{"formula": "SnSiO₄", "sg": "Cmmm", "xc": "SevenNet-0+D3(BJ) (machine-learned potential)", "formation energy per atom [eV atom⁻¹]": -2.16}
{"formula": "TlCsClI (110) surface", "sg": "P4mm", "case": "3.5 Å slab", "xc": "GGA-PBE", "avg. NN distance r_NN [Å]": 3.181, "film thickness measured between the outermost atomic centers [Å]": 0.000, "shortest interatomic distance [Å]": 2.806}
{"formula": "PdSe₂", "sg": "Pa3̄", "case": "Br_Se defect, 1-in-16 replacement", "xc": "DFT-LDA", "remark": "doubtful: it includes the strain energy of another functional's geometry", "energy of substitution [eV]": -0.27}
{"formula": "TiHf₂S₆", "sg": "C2/m", "xc": "WC", "computed band gap [eV]": 0.25}
{"formula": "BeCl₂", "sg": "P3̄m1", "xc": "r2SCAN+D3(BJ)", "computed lowest direct bandgap [eV]": 6.941}
{"formula": "BaSi", "sg": "Cmcm", "case": "(100) surface, 7.6 Å film", "xc": "GGA-PBE", "workfunction [eV]": 3.08}
{"formula": "WSiC₂ (112̄0) surface", "sg": "R3m", "case": "4.6 Å slab", "xc": "GGA-PBEsol", "surface formation energy [J/m^2]": 2.17}
{"formula": "Ge₅SiN₈", "sg": "Pm", "case": "In_Ge defect (site 3 of 5), dopant: In, 20%", "xc": "r²SCAN", "cell parameter a [Å]": 8.305, "unit cell dimension b [Å]": 3.084, "c-axis lattice parameter [Å]": 8.035, "average nearest-neighbor distance at the 4-coordinate dopant site [Å]": 2.056, "ΔV/V (per-atom volumes) [%]": 6.701}